Simulation summary

cubic MgO [#225], Ti at the Mg position, lowest formation energy configuration for each q
functional: HSE
remark: not checked against measurements
relaxation volume (charge +2, Fermi level at the valence band top): 2.9 Å³
relaxation volume (charge +2, Fermi level at the conduction band bottom): 23.5 Å³
slope of the formation energy with tensile biaxial strain in the (001) plane (charge +2, Fermi level at the valence band top): -41 meV/%
slope of the formation energy with tensile strain under uniaxial stress along [110] (charge +2, Fermi level at the valence band top): -19 meV/%

a-HfO₂-coated a-SiO₂, added Ti atom (bonded to 6 O at 1.78 to 2.27 Å; 0.4 Å into the amorphous HfO2 from the interface) at Ti on Hf's site (charge 0; 0.4 Å into the amorphous HfO2 from the interface) in a stack
functional: HSE06 ΔSCF
remark: atoms' shifts narrowly missed their lab check; one small model of the interface
core-level Ti 2p3/2 binding energy (from the valence band maximum of amorphous HfO2, calibrated to one measured line): 456.22 eV

(101)-oriented SiO₂ in the alpha-cristobalite phase with 4.9 surface F atoms per nm², etch step (*O)SiF3 + CHF3(g) → *OCHF2 + SiF4(g) (CHF3 breaking the last Si-O back bond; once the site has reacted with 2 HF), 1.63 nm² surface cell
functional: transition-state theory on HSE06-D3(BJ)//r2SCAN+rVV10 with a ωB97M-V cluster correction
remark: r2SCAN+rVV10 missed its lab check on barriers
log10 of the rate of crossing the barrier in s⁻¹ (from the gas at 1 Torr, per free site, 25 °C): -42.2
log10 of the rate of crossing the barrier in s⁻¹ (from the gas at 1 Torr, per free site, 250 °C): -23.8
log10 of the rate of crossing the barrier in s⁻¹ (from the gas at 1 Torr, per free site, 600 °C): -13.7
log10 of the rate constant of crossing the barrier in s⁻¹ (from the adsorbed state, 25 °C): -33.7
log10 of the rate constant of crossing the barrier in s⁻¹ (from the adsorbed state, 250 °C): -14.5

atomic Cl adsorbed on hydroxylated monoclinic ZrO2(-111), with 4.5 bridging OH per nm², coverage 0.75 per nm²
functional: rev-vdW-DF2//r2SCAN+rVV10
remark: not checked against measurements
adsorption energy (negative if bound): -1.47 eV
adsorption energy (against half a free Cl2 molecule): -0.05 eV

gas-phase dissociative ionization e⁻ + Ni(iPr-amd) → Ni⁺ + iPr-amd + 2 e⁻, iPr-amd: N,N'-diisopropylacetamidinato
functional: B2GP-PLYP-D3(BJ)//ωB97X-D3(BJ)
remark: not checked against measurements
thermochemical threshold energy at 0 K: 11.09 eV

W(110) with adsorbed TiI₄ and no other surface species or termination layer, non-dissociative adsorption, θ = 0.88 nm⁻²
functional: rev-vdW-DF2
remark: the same calculation in r2SCAN+rVV10 missed its lab check; partly dissociated, with a bond stretched by over 18%; at best metastable, as a reacted form is lower in r2SCAN+rVV10
adsorption energy (negative if bound): -5.45 eV

α-Al₂O₃(0001) (initially bare) after replacement of 5.1 O/nm² with 2 Cl per O, 1.37 nm² surface cell
functional: r2SCAN+rVV10
remark: a rebuilt layer, which a real surface needn't reach
mean Bader charge before the modification (surface Al bonded to 1 Cl of the added atoms): 2.58 e
mean Bader charge after the modification (surface Al bonded to 1 Cl of the added atoms): 2.57 e
mean length of the intact back bonds to O before the modification (surface Al bonded to 1 Cl of the added atoms): 1.847 Å
mean length of the intact back bonds to O after the modification (surface Al bonded to 1 Cl of the added atoms): 1.853 Å

hydroxylated monoclinic HfO2(-111), with 2.3 terminal OH and 2.3 bridging OH per nm², band of the antisymmetric C-H stretch of CH3 bonded to C (2 modes per cell) at the reacting site after the step OH* + EtSH → SEt* + H2O, 1.3 nm² cell
functional: r2SCAN+rVV10
remark: the product may have lower forms
mean length of the stretching bonds: 1.094 Å
Cartesian force constant between the bond's two atoms (along the bond): 29.5 eV/Å²